Q: What does rev-vdW-DF2//r²SCAN+rVV10 give for the reaction Hf(NMe2)4 → Hf(NMe2)3* + NMe2* (Hf(NMe2)4 = tetrakis(dimethylamido)hafnium) at a full inhibitor layer of CF3COOH (bound by CF3COOH → C2O2F3* + ½ H2; 6.3 per nm²) on Ru (0001), bare (1.57 nm² supercell) (remark: not checked against measurements; from a constrained structure, not a true saddle; its electronic state is in doubt; the adsorbed precursor is ionized, so this holds only at about one per cell; the inhibitors move aside, over an unknown barrier)?
A: The activation barrier (from the adsorbed state) is 6.67 eV.

Q: What does HSE06-D3//r²SCAN+rVV10 give for SF₆ adsorbed on OH-terminated amorphous HfO₂ (6.7 OH nm⁻²) (molecularly adsorbed at 0.84 per nm²) (remark: not checked against measurements; one small patch, and a learned potential made the glass)?
A: The adsorption energy (negative if bound) is -0.46 eV.

Q: What does transition-state theory on optB88-vdW//r²SCAN+rVV10 give for the reaction pyrrole → NC4H4* + H* (by N-H scission, opening one of the surface's Si-O bonds) on amorphous SiO2 with 4.1 OH per nm² (1.45 nm² cell, gas at 10 Pa) (remark: r2SCAN+rVV10 missed its lab check on sticking probabilities; one patch of a glass that a learned potential made; the adsorbed and transition states count from slightly different forms of the surface; the product can fall back, so it assumes a further step that takes 1 s; the slab has a lower form; with estimated vibrations)?
A: The log10 of the net rate per site in s⁻¹, ignoring competing reactions (150 °C) is -14.4, the log10 of the net rate per site in s⁻¹, ignoring competing reactions (250 °C) is -12.8, the log10 of the net rate per site in s⁻¹, ignoring competing reactions (350 °C) is -13.0 and the log10 of the net rate per site in s⁻¹, ignoring competing reactions (450 °C) is -13.1.

Task: estimate the r²SCAN result for an O atom (bonded to 2 In and 2 Zn at 1.93 to 2.34 Å) in amorphous InGaZnO4 (cooled at 3 K/ps) (defect-free, quenched sample 1) (remark: such values missed their lab check; a learned potential made the glass).
Answer: quadrupole coupling C_Q of ¹⁷O 2.21 MHz and field-gradient asymmetry η 0.69

Q: What does r²SCAN+rVV10 give for the etch step *MoCl2 + *Cl → MoCl3(g) (the Mo is an adatom, and takes Cl from the terrace) on Mo(110) with 3.6 Cl per nm² on its terrace (1.12 nm² cell) (remark: not checked against measurements)?
A: The reaction energy (to the adsorbed product in its lowest form found) is 0.92 eV.

Q: What does r²SCAN give for a complex of interstitial C and a substitutional N impurity in diamond cubic elemental silicon (charge -1, C1 symmetry, local vibrational mode: the 2nd highest of 5)?
A: The harmonic wavenumber is 736 cm-1, the harmonic wavenumber (64-site cell, one k-point) is 703 cm-1, the harmonic wavenumber (¹⁵N in place of ¹⁴N at the defect's N) is 719 cm-1 and the harmonic wavenumber (¹³C in place of ¹²C at the defect's C) is 735 cm-1.